Simulation summary

With r2SCAN+rVV10, we obtain for the W/o-Hf0.5Zr0.5O2/W stack in short circuit ((001)-oriented Pca2_1 film, (110)-oriented metal) (8 cation monolayers of ordered alloy strained +2% biaxially, misfit taken up by straining the bcc W, atomically abrupt interfaces, no domain walls, polarization referred to the cubic fluorite structure) (remark: not checked against measurements) an out-of-plane electric field E_z inside the film (negative if antiparallel to P) of 3.6 MV/cm.

Calculations on a single In adatom at an A step (with a square microfacet) of Zn(0001) with RPBE (remark: the same calculation in r2SCAN+rVV10 missed its lab check on metal adatoms) yield an adsorption energy at the step foot, relative to the free atom (negative = bound) of -1.971 eV.

Calculations on the aqueous cleavage of the Si-H bond of SiH2(SiH3)-H (a cluster model of silicon) by HF2⁻ with NH4⁺ (3 further explicit waters, etchant at 1 mol/L, its parts already together, associative path) with ωB97M-V/SMD//B3LYP-D4 (remark: this method missed its lab check) yield a ΔG of the reactant complex vs. separated reactants (25 °C) of 33.4 kJ mol⁻¹, a relative Gibbs energy of TS1 (Si-F bond forming and H transfer, 25 °C, separated reactants taken as zero) of 73.9 kJ mol⁻¹, a free energy of the adduct intermediate relative to the isolated reactants at 25 °C of 69.6 kJ mol⁻¹, a Gibbs free energy of TS2 (Si–H bond cleavage with H transfer) relative to the separated reactants at 25 °C of 76.0 kJ mol⁻¹ and a Gibbs free energy of the product complex relative to the separated reactants at 25 °C of -52.9 kJ mol⁻¹.

Calculations on an interstitial O2 molecule in amorphous Ga-Zn oxide (Ga:Zn = 1:2) (mean over sites beside voids) with HISS (remark: a learned potential made the glass; not checked against measurements; it may sooner change its charge at most sites; a lower hop is often missed; one hop doesn't show how mobile it is; the sites that gave a value needn't be typical) yield a smallest site-to-site hopping barrier of O2 (one hop, charge 0) of 1.58 eV.

Calculations on B-substituted InP (F-43m, 3.12% B occupancy on the In site, 6.1×10²⁰ cm⁻³) (periodically arranged neutral impurities, cell dimensions from r2SCAN+rVV10 for the undoped crystal, no spin-orbit interaction) with TASK on r2SCAN geometries (remark: not checked against measurements) yield a calculated band gap of the pristine host of 1.814 eV and a calculated HOMO–LUMO gap of the doped supercell over the sampled k-points of 1.588 eV.

With BEEF-vdW on rev-vdW-DF2 geometries, we obtain for an ordered monolayer of the carboxylic acid C12H25NO2 (R-COOH → RCOO* + ½ H2, R = 11-aminoundecyl) on bare Mo(110) surface (packing density 3.58 molecules/nm², 1 per supercell) (remark: this kind of calculation missed its lab check; such changes were mostly too negative; a carboxylate has bent over, and binds through its carbon too) a work function shift ΔΦ on coating of -1.56 eV.

Calculations on an In atom (with a share of the trapped electrons; neighbours O at 2.11, 2.18, 2.22 and 2.47 Å; nearest metal Ga at 2.68 Å; 3.66 Å from the defect) at interstitial H (charge -1; as a hydroxyl; nearest metals Ga at 2.2 Å, Ga at 2.3 Å, Ga at 2.3 Å, Ga at 2.6 Å and Ga at 2.7 Å) in amorphous In-Ga-O with In:Ga = 1:5 with HSE06 on r2SCAN geometries (remark: such values missed their lab check, which had only other elements; a learned potential made the glass; metals trap two of the electrons, and in HSE06 such forms are almost never as stable as charge +1; includes a lasting rearrangement of the glass) yield a nuclear quadrupole interaction constant C_Q(¹¹⁵In) of -295 MHz and an electric field gradient asymmetry parameter of 0.60.

Calculations on interstitial H in a non-crystalline In-Sn-Zn mixed oxide (In:Sn:Zn = 4:1:1 by moles of metal) (150-atom cell, configuration 3) with HSE06 (relaxed in HSE06) + transition-state theory with r2SCAN prefactors (remark: a learned potential made the glass; the activation energy is too high, to judge by measurements on In-Ga-Zn oxides; the highest saddle's energy is only estimated) yield an E_a from an Arrhenius fit of the defect diffusivity over 100–400 °C, charge state +1 of 1.25 eV and a common logarithm of the pre-exponential diffusion constant D₀ in cm² s⁻¹, charge state +1, 100 to 400 °C of -0.7.

Calculations on the reaction Cu(P(CH3)3)(acac)* → Cu(acac)* + P(CH3)3* on Al-terminated θ-CuAl2(001) precovered with 2.7 CH3CH(CH2)CH3 per nm² (1.83 nm² cell, acac: acetylacetonate) with harmonic transition-state theory on optB88-vdW//rev-vdW-DF2 (remark: the same calculation in rev-vdW-DF2 missed its lab check on clean surfaces' barriers; the saddle has no imaginary mode on a rigid slab; the surface itself rearranges; the search may have missed a lower arrangement of the layer; may be too fast, as any rise to the separated fragments isn't counted; further bonds break past the saddle) yield a log₁₀ of the reaction probability per gas-surface collision at 300 °C, without blocking by the layer of 0.0.

Calculations on a complex of Al replacing Zn and N replacing Se in ZnSe (zinc selenide) (0 charge state, C_3v configuration) with DFT-r2SCAN yield an Al–N bond length at the defect (64-site supercell, single k-point) of 1.857 Å and a total spin magnetic moment of 0 Bohr magnetons.

Calculations on a (111) superlattice of rock-salt MgO and ZnO (2 and 2 cation planes in turn, stress-free, space group R-3m, pseudocubic axes a ≤ b ≤ c, single domain at 0 K and fixed strain) with r2SCAN+rVV10 with PBEsol's Born charges and ε∞ (remark: not checked against measurements; r2SCAN+rVV10 misses the rise in permittivity seen in real (Be,Mg)O films) yield a k value normal to the layers between fields of ±1 MV/cm of 13.3, an electric-field-induced polarisation along the stacking direction at 1 MV/cm of 1.09 μC cm⁻² and a W_st (1 MV/cm, E ⊥ layers) of 0.54 J/cm³.

Calculations on AlN (wurtzite), Ca content 16.7% and Si content 16.7% of cation sites ((0001) thin film, in-plane biaxial strain +3%, one Al32Ca8Si8N48 quasirandom supercell, homogeneous ferroelectric switching along the path through the planar h-BN-like configuration) with DFT-r2SCAN (remark: the same calculation in r2SCAN+rVV10 missed its lab check; real films switch at far lower fields) yield a theoretical intrinsic coercivity from the steepest slope of the polarization-reversal path, forward of 31.4 MV/cm and an intrinsic coercive field for backward switching, from the steepest slope of the energy path of 31.7 MV/cm.

With rev-vdW-DF2, we obtain for the band of the symmetric C-H stretch of CH3 bonded to Si (3 modes per cell) at the reacting site after the step SiMe3(NMe2) → SiMe3* + NMe2* on Ga2O3(010) (β phase, clean surface) (cell covering 1.4 square nanometres) (remark: not checked against measurements; the product may have lower forms) an integrated IR absorption intensity per cell, polarised along the surface normal of 1.7 km/mol.

With rev-vdW-DF2 on r2SCAN+rVV10 geometries, we obtain for one H2S molecule on free-standing monolayer h-BN with a triangular 16-atom hole (ten B and six N) whose 12 rim atoms are replaced by O (the relaxed defect's two sides differ, and one is called the upper) (remark: r2SCAN+rVV10 missed its lab check on the few such cases measured) an upper-side physisorption energy E_ads, negative for binding of -0.245 eV.

With DFT-r2SCAN, we obtain for S on Ge's site next to interstitial O in diamond-cubic Ge (Fd-3m) (at the measured lattice, charge +1, Cs symmetry, local vibrational mode: the 3rd highest of 3) (remark: the cell may be too small) a fractional contribution of the defect's sulfur atom to the kinetic energy of the mode of 0.75, a kinetic energy fraction of the mode localized on a Ge neighbor at 2.36 Å from the defect S of 0.10, a kinetic energy fraction of the mode localized on a Ge neighbor at 1.76 Å from the defect O of 0.03, a kinetic energy fraction of the mode localized on a Ge neighbor at 1.80 Å from the defect O of 0.02 and an angle between ⟨110⟩ and the displacement of the defect S atom of 6 °.

With DD-PBE0 on HSE06 geometries, we obtain for F on O's site next to Sr on La's site in hexagonal La2O3 (P-3m1) (charge +1, spin 1/2, on the O site with 6 La at a mean 2.73 Å, about C1 symmetry, nucleus: La with 7 O at 2.31 to 2.81 Å, 2.81 Å from the atom with the most spin) (remark: a lower, rearranged state exists; the isotropic part lacks core polarization) an isotropic hyperfine constant a_iso of ¹³⁹La of -22.2 MHz and a lanthanum-139 axial hyperfine parameter b (with A∥ = a + 2b) of 5.29 MHz.

Calculations on the reaction Al(Me-amd)(C2H5)2* → Al(Me-amd)(C2H5)* + C2H5* on Al-terminated NiAl(100) (Me-amd: N,N'-dimethylacetamidinate) with rev-vdW-DF2 (remark: this method missed its lab check) yield a transition-state energy referenced to the vapor-phase reactant of -2.71 eV.

With DFT-r2SCAN, we obtain for N_O defect near the interface between amorphous Al2O3 and the amorphous InGaZnO4 beneath it (6.5 Å from interface 1 on the amorphous InGaZnO4 side) (remark: one site in one model; one charge is only metastable; the glass itself may hold the carrier; includes a wider rearrangement of the stack; a lower state of another sort isn't counted; an unsure charge correction; its depth differs with its charge; the same calculation in HSE06 missed its lab check) a +6/+5 CTL referenced to the VBM of amorphous InGaZnO4 of -0.61 eV.

With DFT-r2SCAN, we obtain for an isolated 0.68 nm thick (112) slab of NbAs (niobium arsenide) (I4_1md, #109) (6 atomic layers thick, inequivalent surfaces, Nb-terminated top covered by an ordered fluorine overlayer at 3.2 atoms nm⁻²) (remark: magnetic here, unlike the bulk, perhaps spuriously) a F height above the topmost atom of the film of 1.37 Å and a minimum distance between adsorbed F and its nearest Nb neighbor of 2.16 Å.

With r2SCAN with a full core hole, we obtain for an O atom (neighbours Ga at 1.81 Å (which has 4 O), In at 2.07 Å (6 O), In at 2.14 Å (6 O)) in a-InGaZnO (In:Ga:Zn = 3:1:2) (defect-free, melt-quenched sample 6, broadened by 1 eV, energy scale aligned to the experimental peak of ZnO) (remark: not checked against measurements; a learned potential made the glass) an absolute height of the 1st of 3 peaks in the oxygen K-edge absorption spectrum of 0.80 Mb, a X-ray absorption cross-section σ at the 2nd of 3 O K-edge peaks of 0.99 Mb and an O K-edge XAS peak height (absolute cross section, 3rd of 3 peaks) of 0.78 Mb.

Calculations on a complex of F replacing O and P replacing Si in zircon-type ZrSiO4 (most stable geometry for each charge state) with DFT-HSE06 (remark: the pair may not be bound; not checked against measurements) yield an algebraically smallest eigenvalue of P_ij, the elastic dipole tensor, in the +2 charge state with E_F at the valence-band edge (positive if the crystal expands) of -0.2 eV, a middle eigenvalue of the elastic dipole tensor, charge state +2, E_F at the valence band maximum (positive for lattice expansion) of 1.2 eV and a largest eigenvalue of the defect force-dipole tensor at charge +2, with the Fermi level at the valence band edge (positive when the defect expands the lattice) of 5.1 eV.

With rev-vdW-DF2, we obtain for an ordered monolayer of the carboxylic acid C19H38O2 (R-COOH → RCOO* + ½ H2, R = octadecyl) on bare Cu(110) (3.72 molecules per nm², 1 per cell) a tail gauche bond count of 0 per cell, an average number of bonds between adsorbate and surface, N_b of 2 per molecule and an avg. bond length, adsorbate O to substrate Cu of 1.94 Å.

Calculations on the band of the O-H stretch of weakly hydrogen-bonded OH bonded to Si (the lower in wavenumber of 2 such; one mode per cell) at the reacting site before the step O-H* + Ru(EtCp)(dmpd) → O-Ru(dmpd)* + EtCpH (dmpd = 2,4-dimethylpentadienyl) on low-cristobalite SiO2(101) (single-silanol coverage: 4.9 nm⁻²) (cell covering 1.6 square nanometres) with DFT-PBEsol (remark: not checked against measurements; rough, from few k-points) yield an IR intensity per cell summed over both in-plane directions of 540 km/mol.

Calculations on N on the O site in sinoite (Si2N2O) (spin magnetic moments of 1 and 0 μB in charge states 0 and -1, respectively) with DFT-HSE06 (remark: such values missed their lab check) yield a luminescence band width at 0 K for capture of an electron by the defect with charge 0 of 0.66 eV and an emission linewidth at 0 K for hole capture by the -1 charge state of 0.61 eV.

With RPBE//r2SCAN+rVV10, we obtain for the reaction O-AlMeCl* + O → O-AlCl(CH2)* + OH (hydrogen abstraction by a radical; following O-H* + AlMe2Cl → O-AlMeCl* + CH4; the grafted Al is bonded to one O and two OH of the surface) on α-Al2O3(0001) hydroxylated to 15.3 bridging OH/nm² (calculated in a cell of 1.37 square nanometers) (remark: not checked against measurements) a forward barrier from the adsorbed state of 0.18 eV, a saddle-point energy relative to the reactant asymptote of -0.16 eV, a reverse activation energy relative to the adsorbed products of 0.55 eV and a maximum rise in energy from any state to a later one on the full reaction and desorption profile of 0.39 eV.

With DFT-r2SCAN, we obtain for an O atom (bonded to 1 In and 3 Zn; 2.82 Å from the defect) at an O vacancy holding one H (charge +1; as H on metal; the missing O was bonded to 3 In; nearest metals In at 2.0 Å, In at 2.0 Å, In at 2.2 Å, Zn at 3.3 Å and In at 3.6 Å) in amorphous In-Zn oxide (In:Zn = 5:1) (remark: such values missed their lab check; a learned potential made the glass) a ¹⁷O C_Q of -2.40 MHz and an electric field gradient asymmetry parameter of 0.68.

Calculations on solid La(bipy)(hfac)3 (hypothetical molecular crystal isostructural with the Tb analogue, space group P-1, 4 f.u. per primitive cell, ordered approximation to a disordered crystal) with rev-vdW-DF2 yield a ρ of 2.015 g/cm^3.

Calculations on Pd on Si's site in β-Si3N4 (P63/m) (charge -1, spin 3/2, about Cs symmetry, nucleus: N with 3 Si at 1.75 Å, 2.94 Å from the atom with the most spin) with DFT-HSE06 (remark: the ground state is unsure) yield a smallest-magnitude principal value of the ¹⁴N hyperfine tensor of 1.24 MHz, a principal component of A(¹⁴N) with the second-largest magnitude of 1.33 MHz, a largest-magnitude principal component of the nitrogen-14 hyperfine interaction of 3.62 MHz and a core-polarization contribution to the ¹⁴N isotropic hyperfine coupling constant of -0.64 MHz.

Calculations on an interstitial Pt atom in GaN (gallium nitride) (charge +1, spin 1/2, about C1 symmetry, nucleus: Pt with 3 N at 1.95 to 2.45 Å and 5 Ga at 2.23 to 2.67 Å, part of the defect and with the most spin) with DFT-HSE06 (remark: transition-metal guests' couplings missed their lab check; much of the isotropic part may be the PAW potential's error; the orbital term is left out, and may be large) yield a principal component of A(¹⁹⁵Pt) with the smallest absolute value of -218 MHz, a principal component of A(¹⁹⁵Pt) with the middle absolute value of -475 MHz, a ¹⁹⁵Pt principal hyperfine coupling constant (largest in magnitude) of -877 MHz and a ¹⁹⁵Pt isotropic hyperfine coupling, core-polarization part of -670 MHz.

Calculations on Nb on Zr's site next to Sr on Zr's site in monoclinic ZrO2 (P21/c) (charge -2, spin 1/2, about C1 symmetry, nucleus: O with 1 Nb at 1.94 Å, 1 Zr at 1.99 Å and 1 Sr at 2.29 Å, 1.94 Å from the atom with the most spin) with r2SCAN on HSE06 geometries yield a ¹⁷O C_Q of 2.45 MHz and a spin density integrated over the atom's Voronoi cell of 0.005 electrons.

With r2SCAN on r2SCAN+rVV10 geometries, we obtain for a polar o-phase (Pca21) HfO2 (010) film with 6 layers of metal ions and vacuum on both sides (polar axis [001], HCl-covered surfaces (1 HCl/26 Å² each)) (remark: not checked against measurements; the bare film is only metastable) a mean HCl uptake energy per molecule, relative to the adsorbate-free film (negative if downhill) of -2.070 eV.

With harmonic transition-state theory on RPBE//rev-vdW-DF2, we obtain for bond cleavage in AlH(CH3)2* yielding Al(CH3)2* and H* on the Al/Ir-terminated (110) facet of IrAl decorated with Ir adatoms at 15.6 nm⁻² (1.02 nm² of surface per periodic cell) a log10 of the reactive sticking probability at 300 °C of 0.0.